Simulation summary

We ran DFT (r2SCAN) on Al1 Re1 in #129 and found that its magnetic moment is 0.0 μB/atom.
When F5 Li2 V1 in #15 is calculated with r2SCAN+U, the mean atomic volume is 10 Å^3/atom.